## gallium sulfide (Ga₂S₃) (R-3c, rhombohedral), on the lattice of In2S3
HSE06 results
calculated energy gap: 0.00 eV
observed: unstrained Ga2S3 (Cc): band gap = 3.2 eV